crystal & space group & system & observed & method & remark & electron affinity [eV] \\
\hline
O4 Si1 W1(110) surface & I4$_1$md & 8.7 Å film & - & GGA-PBE & - & 4.37 \\
InGa3N4 & Cm & (010) surface, 6.5 Å film & - & GGA-PBEsol & - & 4.44 \\
ordered InSe$_{0.5}$S$_{0.5}$ & P6$_3$mc & isolated sheet, 2 layers & - & DFT-LDA & doubtful & 5.21 \\
Na1 Sb1 Se1 Te1 & Pmn2$_1$ & isolated sheet, 1 layer & - & PBE+D3(BJ) & - & 4.21 \\
Cd1 O3 Zn2(11$\bar{2}$0) surface & P3m1 & 8.4 Å film & - & GGA-PBE & - & 4.87 \\
O3 Pb1 S1 & - & isolated sheet & - & GGA-PBEsol & - & 2.01 \\
ordered In$_{0.25}$Ga$_{0.75}$Se & - & Hg incorporated on the In sublattice in a sheet, 1 in 4 & - & r²SCAN & doubtful & 5.52 \\
ScInN2 & P3m1 & (11-20) surface, 7.1 Å film & - & r²SCAN & - & 3.07 \\
2H-WSSe & P6$_3$mc & isolated sheet, 2 layers & - & DFT-LDA & doubtful & 3.62 \\
Bi2 S3 & R$\bar{3}$m & isolated sheet, 1 layer & - & r²SCAN+D3(BJ) & - & 5.19 \\
O4 Sn1 Zn2(010) surface & Pbam & 14.6 Å film & O4 Sn1 Zn2 (Fd-3m): electron affinity 4.33 eV & HSE06@PBE & - & 4.47 \\
In2 N3 Y1(010) surface & Immm & 9.6 Å film & - & GGA-PBEsol & - & 3.64 \\
InGaNSb & R3m & (11-20) surface, 7.7 Å film & - & r²SCAN & - & 4.47 \\
ordered CdS$_{0.5}$Te$_{0.5}$(11$\bar{2}$0) surface & R3m & 4.4 Å film & - & PBE0@PBE & - & 3.11 \\
BaSrO2 & - & (11-20) film, about 8 Å thick ({110} on the underlying cubic axes) & - & GGA-PBEsol & - & 1.18 \\
Ga1 S1 & P$\bar{6}$m2 & isolated sheet, 3 layers & - & PBE+D4 & - & 3.94 \\
In1 N1(11$\bar{2}$0) surface & - & 9.0 Å film & In1 N1 (P63mc): electron affinity 5.8 eV (approximate) & r²SCAN0 & - & 4.41 \\
SrCaTe2 & P4/mmm & (110) surface, 12.9 Å film & - & GGA-PBEsol & - & 2.93 \\
Mo1 S3 Se1 W1 & Cm & isolated sheet, 1 layer & - & HSE06@PBE & doubtful & 3.78 \\
Ni1 O4 W1(001) surface & P2/c & 9.9 Å film & - & LAK & - & 5.92 \\
Al1 As1 N2 O1(010) surface & Cc & 11.6 Å film & - & GGA-PBEsol & - & 4.21 \\
Bi1 Sb1 Te3 & C2/m & isolated sheet, 2 layers & - & PBE+D3(BJ) & - & 4.35 \\
rhombohedral Bi2Se3 & R-3m & sheet, 2 layers & - & PBE+D3(BJ) & - & 5.07 \\
Ba1 S3 Se1(001) surface & P2$_1$/m & 13.6 Å film & - & LAK & - & 3.65 \\